Crystal & Space group & Case & Method & Remark & Result \\
\hline
a-InZnO (In:Zn = 2:1) & - & Zn atom (bonded to 4 O; 3.52 Å from the defect) at an O vacancy holding one H (charge +1; as H on metal; the missing O was bonded to 4 In; nearest metals In at 2.1 Å, In at 2.2 Å, In at 2.4 Å, In at 2.8 Å and Zn at 3.7 Å) & LAK on r²SCAN geometries & such values missed their lab check; a learned potential made the glass; the structure isn't a minimum in HSE06 & QCC C_Q for Zn-67 -22.2 MHz \\
uncharged 180° domain wall in an SnS-type monolayer of SnGeS2 (Ge and S above, Sn and S below) & - & started on a row with an upper metal, two walls per 6 cells & DFT (PBEsol) & not checked against measurements; the wall may be at a saddle, and functionals differ widely & DW energy E_DW (negative if the striped state is preferred) 44.59 meV/Å; maximum polar displacement within a domain as a fraction of the single-domain value 0.97 \\
adsorbate-free α-Al2O3(1-102) & - & ordered monolayer of the phosphonic acid C6H7O3P (R-PO(OH)2 → RPO3H* + H*, R = phenyl, H* on a surface anion), 4.11 molecules per nm², 2 per cell & rev-vdW-DF2 & protons moved, so the layer isn't quite the equation's product & average number of molecule–surface bonds 2 per molecule; average O(molecule)–Al(surface) bond distance 1.85 angstrom \\
wet-etch step in which aqueous H2O2 breaks the Zr-O bond of the ZrO2 cluster model Zr(OH)2F-OZr(OH)3 while keeping its own O-O bond & - & 3 further explicit waters, etchant at 1 mol/L, a path on which the metal first binds the new group & PBE0-D3(BJ)/SMD//B3LYP-D4 & this method missed its lab check; includes the metal's uptake of water; the metal may hold too few waters; forms with a further bridge, which can be much lower, were left out & ΔG(isolated reactants → TS4 with 2 H transfers) at 25 °C -49.1 kJ/mol; G(INT4) − G(separated reactants), bond intact, new non-aqua group on the metal, 25 °C -86.4 kJ/mol; Gibbs energy at 25 °C of the fifth transition state, in which the zirconium–oxygen bond breaks, measured from the separate reactants -39.9 kJ/mol; Gibbs energy ΔG of the post-reactive complex relative to the reactants at infinite separation (25 °C) -62.6 kJ/mol \\
N-for-Si substitution near the SiO2/Si(001) interface & - & 1.5 Å into the Si from interface 2, at a site bonded to 2 O + 2 Si & hybrid DFT (HSE06) & one site in one model; its rebonding leaves an atom further out short of a bond & total spin moment in charge state +1 0.00 Bohr magnetons; shortest bond length of the N atom, to Si, charge state +1 1.771 angstrom; IAO-based partial atomic charge on N at total charge +1 -1.05 e \\
a-GaZnO (Ga:Zn = 1:5) & - & Ga atom (neighbours O at 1.84, 1.84 and 1.86 Å; H at 1.58 Å; nearest metal Zn at 2.84 Å; 1.58 Å from the defect) at an O vacancy holding two H (charge 0; as two H on metals; the missing O was bonded to 1 Ga and 3 Zn; nearest metals Zn at 1.6 Å, Ga at 2.0 Å, Zn at 2.2 Å, Zn at 2.3 Å and Ga at 3.3 Å) & r²SCAN ΔSCF & not checked against measurements; a learned potential made the glass & Ga 2p core-level shift (CLS) from the mean Ga binding energy in the pristine film 0.18 eV \\
Al3Ru2 & I4/mmm, tetragonal & gallium diffusion via vacancies, on Al's site, paired with a vacancy of Al & PBEsol on r²SCAN geometries & the same calculation in r2SCAN missed its lab check; an upper bound & extrinsic diffusion activation energy (fixed vacancy concentration) 0.80 eV \\
the reaction RhCl(PF3)2* → RhCl(PF3)* + PF3* on Rh(111) precovered with 15.9 Zn per nm² & - & 1.57 nm² cell & optB88-vdW//rev-vdW-DF2 & the same calculation in rev-vdW-DF2 missed its lab check on clean surfaces' barriers; no saddle was found on the path & maximum energy along the proposed reaction path, relative to the gas-phase reactant -1.54 eV; change in peak energy of the proposed reaction pathway from the clean surface, both referenced to the gas phase 1.73 eV \\
the reaction SiH2I2* → SiHI2* + H* on Co/Si-terminated CoSi(100) precovered with 0.6 iPr-dad per nm² & - & 1.56 nm² cell, iPr-dad: 1,4-diisopropyl-1,4-diazabutadiene & r²SCAN+rVV10//rev-vdW-DF2 & the same calculation in rev-vdW-DF2 missed its lab check on clean surfaces' barriers; an adsorbed state may be short-lived; it may split as it lands; the slab's lower magnetic state isn't used & E_TS − E_IS, with the adsorbed reactant as initial state 0.25 eV \\
cubic Y2O3 & Ia-3, cubic & (N_O + Al_Y) complex, charge +2, C1 symmetry, local vibrational mode: the highest of 5, mainly a stretch of O-N & DFT (r2SCAN) & its lab check passed, but had no case like this & mode frequency (harmonic) 950 cm-1; ν̃_harm (¹⁴N → ¹⁵N at the defect's N) 934 cm-1; ¹⁸O-labelled mode wavenumber in the harmonic approximation (label replacing one ¹⁶O at 1.41 Å from the N of the defect) 925 cm-1 \\
OsSi & Pm-3m, cubic & freestanding nanowire (growth direction [110], diameter 0.97 nm), 24 atoms per repeat, as Os12Si12, 300 K, current along the wire & PBEsol + non-self-consistent spin-orbit coupling on rescaled r²SCAN geometries & not checked against measurements & ballistic conductance G_b with E_F shifted by -0.2 eV 6.84 G₀; ballistic conductance G_b with E_F shifted by -0.1 eV 6.11 G₀; ballistic conductance G_b with E_F shifted by +0.1 eV 6.47 G₀; ballistic conductance G_b with E_F shifted by +0.2 eV 6.21 G₀ \\
reaction Ru(C2H5)Cp(CO)2* + O* → Ru(C2H4)Cp(CO)2* + OH* on Ru(10-11) & - & - & harmonic transition-state theory on r²SCAN+rVV10//rev-vdW-DF2 & the same calculation in rev-vdW-DF2 missed its lab check on barriers; a ligand is bound by another atom than usual; an adsorbate's ring lies on the surface, and has nearly left its metal; the barrier may be far too high, as the path may not begin at the reactant's lowest pose; only an estimate, as no saddle converged; further bonds break past the saddle & base-10 logarithm of the per-site reverse rate constant in s⁻¹ at 300 °C and unit coverages -8.4 \\